{"formula": "a-GeS2", "case": "one CH4 molecule, at one cell's bottleneck, centred 2.28 Å from the nearest atom of the undisturbed glass, closest contact H to S 2.67 Å", "xc": "transition-state theory on r²SCAN+rVV10", "remark": "not checked against measurements; a learned potential made the glass; what the saddle joins is unconfirmed; the barrier is only a lower bound for its path; one of the path's saddles is unconfirmed, so the barrier may be too low; uncertain by an order of magnitude or more; a real film may be far more permeable", "log10 of that cell's dilute-gas permeability in mol/(m s Pa) at 25 °C": -29.0, "log10 of that cell's dilute-gas permeability in mol/(m s Pa) at 200 °C": -23.8, "log10 of that cell's dilute-gas permeability in mol/(m s Pa) at 400 °C": -21.0}